Formula; Space group; Case; Method; Remark; Result
alpha-quartz SiO2; P3221; Zr on Si's site next to interstitial O, charge +1, spin 1/2, about C1 symmetry, nucleus: Si with 4 O at 1.60 to 1.64 Å, 3.52 Å from the atom with the most spin; PBEsol on HSE06 geometries; the isotropic part lacks core polarization; "Fermi-contact hyperfine coupling a for silicon-29 -0.20 MHz; ²⁹Si anisotropic hyperfine parameter b (with A∥ = a + 2b) -0.31 MHz"
carbon interstitial near the interface of nitrided SiO2 on polar 4H-SiC surfaces; -; 0.4 Å into the 4H-SiC from interface 1, the Si face, (0001), of 4H-SiC against nitrided SiO2, bonded to 4 Si at charge +2, bonded to 4 Si at charge -2; hybrid DFT (HSE06); "one site in one model; the defect moves or rebonds away from this site; this method missed its lab check"; "Et − Ev (0/-1), a-SiO2 4.67 eV; energy from the 0/-1 transition level up to the amorphous SiO2 CBM 2.80 eV; defect level (-1/-2) above EV of 4H-SiC 2.77 eV; EC − E(-1/-2) for 4H-SiC 0.37 eV; Et − Ev (-1/-2), a-SiO2 5.28 eV; energy from the -1/-2 transition level up to the amorphous SiO2 CBM 2.19 eV"
Rh atom dissolved interstitially in amorphous GeSe; -; charge -1, mean over cells' lowest sites; DFT (r2SCAN); "a learned potential made the glass; charge or spin leaves the guest in some cells"; "q_Bader(Rh) -0.20 e; total magnetic moment 1 Bohr magnetons"
(-111)-oriented monoclinic HfO2 after surface hydroxylation (2.3 × 10¹⁴ terminal and 2.3 × 10¹⁴ bridging OH groups/cm²); -; "N atom (bonded to 2 H and C, and to Hf of the surface; donating an H bond to O) of intact adsorbed tBuNH2, coverage 0.76 per nm²"; r2SCAN on r2SCAN+rVV10 geometries; -; "ground-state Bader charge of N -1.26 e; final-state Bader charge of N, including the core-hole charge -1.27 e; adsorbate's uptake of Bader electrons in response to core ionisation (overstates the charge transfer) 0.17"
amorphous InGaZnO4 slab bearing 6.9 OH per square nanometer of surface; -; "band of the bend of OH bonded to Ga and In (the higher in wavenumber of 2 such; one mode per cell) at the reacting site before the step O-H* + O-SiH2(NHtBu)* → (O)2SiH2* + tBuNH2 (earlier: SiH2(NHtBu)2 binds at O-H and loses NHtBu as tBuNH2), 1.2 nm² cell"; r2SCAN+rVV10; "not checked against measurements; one small patch, and a learned potential made the glass"; infrared intensity per cell for polarization perpendicular to the surface 4.8 km/mol
reaction Ru(Me-amd)2(CO)2* → Ru(Me-amd)(CO)2* + Me-amd* on Al-terminated RuAl(100) precovered with 22.3 Ru per nm²; -; 1.61 nm² cell, Me-amd: N,N'-dimethylacetamidinate; harmonic transition-state theory on r2SCAN+rVV10//rev-vdW-DF2; "the same calculation in rev-vdW-DF2 missed its lab check on clean surfaces' barriers; the surface itself rearranges; may include the slab's own magnetism; the layer rearranges into a higher form than its reference, and a lower one may exist; the search may have missed a lower arrangement of the layer; no saddle, as the path falls straight to the products; may be too fast, as any rise to the separated fragments isn't counted"; log10 of the reactive sticking coefficient at 300 °C 0.0
silicon; -; N_i–C_Si complex, net spin 0 μB at charge +1 and 1 μB at charge 0; HISS; such values missed their lab check; "vertical emission energy for radiative electron capture at charge state +1 0.61 eV; vertical defect-to-conduction-band transition energy, initial charge 0 1.09 eV; vertical emission energy for radiative hole capture at charge state 0 0.34 eV; vertical photoionisation energy for hole release from charge state +1 0.82 eV"
amorphous mixed oxide of indium, gallium and zinc in the atomic proportions 4:1:1; -; "In atom (bonded to 5 O and 1 H; to 6 O without the defect; 1.84 Å from the defect) at interstitial H (charge -1; as H on metal; nearest metals Zn at 1.8 Å, In at 1.8 Å, Zn at 3.2 Å, Ga at 3.4 Å and Ga at 3.7 Å)"; DFT (r2SCAN); "not checked against measurements; a learned potential made the glass; usually not the lowest form at this charge; includes a lasting rearrangement of the glass; without the cell's charged background, about 0.2 eV higher per unit of positive charge; with the core hole its sign may differ"; "In 1s binding energy shift in the initial-state approximation, relative to the In mean in the pristine film -0.23 eV; initial-state chemical shift of the In 1s XPS binding energy from the same atom's defect-free value 0.36 eV"
the aqueous oxidation of the Si-H bond of SiH(SiH3)(OH)-H (a cluster model of silicon) by H2O2; -; 3 further explicit waters, etchant at 1 mol/L, multistep oxidation; PBE0-D3(BJ)/SMD//B3LYP-D4; "this method missed its lab check; in ωB97M-V/SMD it lies below a neighboring minimum, so is no barrier from that side"; G_rel of the Si–O bond-forming, H-transfer transition state TS1 (25 °C, zero at separated reactants) 65.0 kJ/mol
ruthenium; P63/mmc, hexagonal; in shear on (11-22) along [-1-123], other stresses relaxed; DFT (PBEsol); "not checked against measurements; in r2SCAN an instability sets in before the peak"; engineering shear strain γm corresponding to the stress maximum 15.2 %
bare monoclinic-phase ZrO2 (-111) substrate; -; intact adsorbed HF, coverage 0.75 per nm²; r2SCAN on r2SCAN+rVV10 geometries; at best metastable, as a reacted form is lower; adsorption-induced vacuum level shift ΔE_vac (relative to the surface without adsorbate) 0.27 eV
β-Si3N4 (0001) with surface densities of 6.0 nm⁻² for NH2 and 6.0 nm⁻² for NH; -; "surface N atom (bonded to H and Si, and to Sb of the adsorbate; accepting an H bond from N, donating an H bond to N; level with the adsorbate-free surface's top heavy atom) beside the adsorbed product of the step N-H* + SbCl3 → N-SbCl2* + HCl, coverage 0.67 per nm²"; PBEsol ΔSCF on r2SCAN+rVV10 geometries; "its lab check passed, but had no case like this; the product may have lower forms; less sure, as electrons probably drifted into a level that the hole pulls down"; "binding energy Eb of the nitrogen 1s level with respect to the vacuum level of the surface without adsorbates (calibrated to one measured line) 401.65 eV; ΔBE(N 1s) vs. the substrate peak 1.10 eV"
amorphous mixed oxide of indium, gallium and zinc in the atomic proportions 2:1:1; -; "Zn atom (bonded to 4 O; 3.11 Å from the defect) at an O vacancy holding one H (charge -1; as H on metal; the missing O was bonded to 3 In and 1 Zn; nearest metals In at 1.8 Å, In at 2.1 Å, Zn at 2.2 Å, In at 2.3 Å and Ga at 3.2 Å)"; LAK on r2SCAN geometries; "such values missed their lab check; a learned potential made the glass; it may ionize in a larger cell; metals trap two of the electrons, and in HSE06 such forms are almost never as stable as charge +1"; C_Q (e²qQ/h) of ⁶⁷Zn -13.5 MHz
the reactant complex of the gas-phase oxidative addition Rh(CH2CHCH2)(CO) + N2H4 → Rh(CH2CHCH2)(NH2)2(CO); -; singlet; ωB97X-D3(BJ); -; "length of the N-N bond cleaved in the reaction 1.43 Å; Mayer index for the N–N bond that undergoes scission 1.07; Rh···N separation for the shorter bond made in the reaction 2.16 Å; Mayer bond order of the shorter Rh-N bond formed in the reaction 0.36; bond distance d_Rh–N of the longer bond created by the reaction 3.05 Å; MBO of the longer Rh–N bond formed by the reaction 0.00"
Ga-Zn-O in the amorphous phase (Ga:Zn at. ratio 5:1); -; "O atom (bonded to 3 Ga; 3.14 Å from the defect) at interstitial H (charge +1; as a hydroxyl; nearest metals Ga at 2.3 Å, Ga at 2.8 Å, Ga at 2.9 Å, Zn at 2.9 Å and Ga at 3.1 Å)"; DFT (r2SCAN); "not checked against measurements; a learned potential made the glass; without the cell's charged background, about 0.2 eV higher per unit of positive charge; with the core hole its sign may differ"; "O 1s binding energy shift in the initial-state approximation, relative to the O mean in the pristine film 0.12 eV; initial-state chemical shift of the O 1s XPS binding energy from the same atom's defect-free value 0.00 eV"
reaction Si3H8* → SiH3SiH2SiH2* + H* on Si-terminated CoSi2(111) precovered with 1.3 iPr-amd per nm²; -; 1.49 nm² cell, iPr-amd: N,N'-diisopropylacetamidinate; r2SCAN+rVV10//rev-vdW-DF2; not checked against measurements; ΔrE for separately adsorbed species -1.37 eV
hydroxylated alpha-Al2O3(1-102), 4.1 terminal OH nm⁻² and 4.1 bridging OH nm⁻²; -; ordered monolayer of the aminosilane C10H17NSi (O-H* + R-SiMe2(NMe2) → O-SiMe2R* + HNMe2, R = phenyl), 2.05 molecules per nm², 1 per cell; rev-vdW-DF2; "this kind of calculation missed its lab check; such changes were mostly too negative"; vacuum level shift ΔE_vac on coating, excluding band bending 0.03 eV
In-Ga-O in the amorphous phase (In:Ga at. ratio 2:1); -; "In atom (bonded to 5 O; to 6 O without the defect; 2.99 Å from the defect) at interstitial H (charge -1; as H on metal; nearest metals Ga at 1.6 Å, In at 2.5 Å, In at 2.8 Å, In at 3.0 Å and Ga at 3.2 Å)"; DFT (r2SCAN); "not checked against measurements; a learned potential made the glass; usually not the lowest form at this charge; without the cell's charged background, about 0.2 eV higher per unit of positive charge; with the core hole its sign may differ"; "In 1s binding energy shift in the initial-state approximation, relative to the In mean in the pristine film -0.10 eV; initial-state chemical shift of the In 1s XPS binding energy from the same atom's defect-free value 0.07 eV"
a-In2O3; -; "O atom (bonded to 4 In; 3.71 Å from the defect) at an O vacancy (charge +2; the missing O was bonded to 3 In; nearest metals In at 2.1 Å, In at 2.2 Å, In at 2.5 Å, In at 3.4 Å and In at 3.8 Å)"; DFT (r2SCAN); "not checked against measurements; a learned potential made the glass; without the cell's charged background, about 0.2 eV higher per unit of positive charge; with the core hole its sign may differ"; "O 1s binding energy shift in the initial-state approximation, relative to the O mean in the pristine film -0.17 eV; initial-state chemical shift of the O 1s XPS binding energy from the same atom's defect-free value -0.14 eV"
RuO2; P42/mnm; F trapped at a vacancy of O, F next to 3 Ru and 1 O, including the vacancy's formation, F taken from HF with release of H2, removed O referred to the pure element; RPBE on rescaled r2SCAN geometries; "not checked against measurements; run without spin, though r2SCAN would give the crystal moments"; "E_sol (no ZPE) 2.10 eV; solution energy including r2SCAN zero-point energy 2.06 eV"
product complex of the gas-phase ligand exchange Cu(P(CH3)3)(acac) + AlCl3 → Cu(P(CH3)3)Cl + Al(acac)Cl2; -; "singlet; acac: acetylacetonate"; ωB97X-D3(BJ); -; "separation of the aluminum and oxygen atoms between which the reaction forms a bond 1.78 Å; MBO of the Al–O bond that forms in the reaction 1.64"
gallium nitride; -; V_Ga–Sn_Ga complex, charge 0, spin 1, about Cs symmetry, nucleus: Ga with 4 N at 1.92 to 1.96 Å, 1.92 Å from the atom with the most spin, mean of 2 alike; PBEsol on HSE06 geometries; the isotropic part lacks core polarization; "⁶⁹Ga isotropic hyperfine coupling -42.6 MHz; dipolar hyperfine coupling T(⁶⁹Ga) (A∥ = A_iso + 2T) 0.71 MHz"
HfSiO4; I41/amd; B on Si's site next to Si on Hf's site, charge 0, spin 1/2, about C1 symmetry, nucleus: B with 3 O at 1.38 to 1.39 Å, part of the defect, 3.07 Å from the atom with the most spin; hybrid DFT (HSE06); a lower, rearranged state exists; "nuclear quadrupole coupling constant of ¹¹B 3.45 MHz; asymmetry parameter η 0.12; N↑ − N↓ in the atom's Voronoi cell 0.000 electrons"
amorphous In-Ga-Zn oxide (In:Ga:Zn = 1:1:2); -; "Ga atom (bonded to 4 O; 2.93 Å from the defect) at an O vacancy holding one H (charge +1; as H on metal; the missing O was bonded to 2 Ga and 1 Zn; nearest metals Ga at 1.8 Å, Zn at 2.2 Å, Ga at 2.9 Å, Zn at 3.1 Å and Zn at 3.2 Å)"; DFT (r2SCAN); "such values missed their lab check; a learned potential made the glass; includes a lasting rearrangement of the glass"; "⁷¹Ga quadrupolar coupling constant C_Q 22.7 MHz; electric field gradient asymmetry parameter 0.05"
otherwise clean AlAs(110) surface; -; reaction CH3* + H* → CH4(g) (recombinative desorption) at two bonded surface atoms (Al-CH3 and As-H), 1.36 nm² cell; HSE06-D3(BJ)//r2SCAN+rVV10; not checked against measurements; "energy of the separated products relative to the initial state 0.12 eV; reaction energy to the bound products, pre-desorption -0.13 eV; desorption energy of the gas-phase product 0.25 eV"
solid Fe(C8H7F3NOS)2(OtBu) (C8H7F3NOS has SMILES Cc1nc(C=C([O-])C(F)(F)F)sc1C); -; molecular crystal, space group P-1, 2 formula units per primitive cell; r2SCAN+rVV10//rev-vdW-DF2; "the same calculation in rev-vdW-DF2 missed its lab check on differences between like compounds; melting and decomposition are ignored; a very soft mode may overstate the entropy and pressure"; "log10(p_vap/Pa) at 25 °C -13.1; log10(p_vap/Pa) at 175 °C -1.9; log10(p_vap/Pa) at 225 °C 0.3; log10(p_vap/Pa) at 275 °C 2.0; sublimation temperature at 1 Torr vapor pressure 551 K"
bare monoclinic WO3(001); -; ligand transfer O* + Hacac → O-H* + acac*, which hands acac to a top W atom (originally bonded to 5 O), 1.08 nm² cell; r2SCAN+rVV10; not checked against measurements; reactant adsorption energy before reaction (negative means binding) -1.41 eV
Nb-substituted α-Ga2O3 (R-3c) ([Nb] = 2.6×10²¹ cm⁻³, 6.25% of Ga sites); -; periodic array of neutral dopants, at the undoped r2SCAN lattice, no spin-orbit coupling; LAK on r2SCAN geometries; not checked against measurements; "EV(doped) − EV(undoped) with the host cores aligned -0.077 eV; spectral weight retained by the valence band edge 94 %; percentage contribution of niobium to the valence band maximum (VBM) 0.3 %; VB edge exchange splitting (minority spin minus majority spin) 0.014 eV; conduction-band shift ΔEc relative to the undoped crystal, aligned at the host cores 0.225 eV; Bloch spectral weight of the CB edge 93 %"
copper; Fm-3m, cubic; gallium as a solute on the (100) face, unreconstructed, with the step along [011], on the vicinal (9 -1 1) surface with terraces 11.4 Å wide, one Ga per 7.6 Å of step, relative to Ga in place of a top-layer Cu atom in the terrace's middle; DFT (PBEsol); not checked against measurements; "substitutional site energy at a step-edge Cu position -0.06 eV; site energy for substitution of a top-layer Cu atom at the foot of the step 0.10 eV; site energy as a step-attached adatom (extra Cu atom referenced to the bulk) 0.17 eV; energy of the terrace adatom site, with the extra Cu atom at its bulk chemical potential 0.56 eV"
interstitial H near the interface of pseudomorphic Si on Si0.75Ge0.25(001); -; 4.1 Å into the Si0.75Ge0.25 from interface 1, bonded to 2 Si at charge +1, bonded to 1 Si at charge -1, Fermi level at the VBM of Si0.75Ge0.25, against H2 molecules; DFT (r2SCAN); "one site in one model; not checked against measurements"; "defect formation energy in charge state +1 1.20 eV; defect formation energy in charge state 0 1.62 eV; defect formation energy in charge state -1 1.82 eV"
rutile titanium dioxide; -; Hg_Ti defect, net spin 1 μB at charge +1 and 0 μB at charge 0; HISS; "one charge is never the lowest (negative U); depends on the cell's size; such values missed their lab check"; "E(q = +1, Req of q = 0) − E(q = +1, Req of q = +1) 1.00 eV; Huang–Rhys S of the final charge state +1 after a vertical transition at the geometry of charge state 0 17; energy of the effective phonon mode at charge +1, 1D configuration coordinate for the +1/0 transition 51 meV; E(q = 0, Req of q = +1) − E(q = 0, Req of q = 0) 1.07 eV; Huang–Rhys S of the final charge state 0 after a vertical transition at the geometry of charge state +1 19; energy of the effective phonon mode at charge 0, 1D configuration coordinate for the +1/0 transition 51 meV"
intermetallic ScAl; Pm-3m, cubic; free-standing [100] NW (diameter 1.08 nm), 16 atoms per repeat, as Al8Sc8; PBEsol on rescaled r2SCAN geometries; this method missed its lab check on elements' work functions; work function 3.56 eV